Formula, Space group, Case, Functional, Remark, Result
PtN₂, #205, "+1.6% biaxial strain in (001), no Poisson relaxation", DFT-PBEsol, doubtful, electron effective mass 0.62 electron masses
Pb₃MgS₃Se, #160, -, DFT-HSE06, -, onset of strong absorption (10 per μm) 2.459 eV; reflectance at 589 nm 37.16 %; refractive index at 589 nm 4.111; extinction coefficient at 589 nm 0.210; refractive index at 193 nm 1.149; extinction coefficient at 193 nm 1.682
Pt₄GeTe₅, #166, -, HISS, -, density of states within about 0.2 eV of the Fermi level 0.382 states/eV per atom
MnIr, #123, -, PBEsol+SOC, -, magnetic moment 0.00 μB per atom
LaAu4Sn, F-43m, -, MS0, doubtful: it includes the strain energy of another functional's geometry, formation energy -0.53 eV per atom
GeSn₃TeSe₃, #71, -, PET-OMAD-S (machine-learned potential), -, highest zone-centre vibration of the computed cell 152.2 cm⁻¹
SrAsP₂, #2, -, PET-OMAD-S (machine-learned potential), -, bulk modulus 46 GPa
ZrFe2Sn, Fm-3m, on the lattice of ZrRu2Sn, PET-OMat-S (machine-learned potential), -, shear modulus (Hill average) 61.52 GPa; Young's modulus (Hill average) 152.2 GPa; elastic constant C11 177.2 GPa; elastic constant C12 55.92 GPa; elastic constant C44 62.09 GPa; Poisson's ratio (Hill average) 0.237
ZnNa₂SiTe₄, #82, -, DFT-PBEsol, -, formation energy -0.45 eV per atom
wolframite-type InVO4, P2/c, +1.6% biaxial strain in the (001) plane, PET-OMAD-S (machine-learned potential), -, "energy relative to the unstrained cell 4.449 meV/atom; mean in-plane stress, positive in tension 3.970 GPa"
NaHSe, P4/nmm, on the lattice of NaHS, rev-vdW-DF2, doubtful: two programs disagree under rev-vdW-DF2, calculated band gap 2.15 eV
ZnMgRu₂Cr, #59, (100) in-plane biaxial strain of +0.75%, DFT-PBEsol, -, calculated band gap 0.00 eV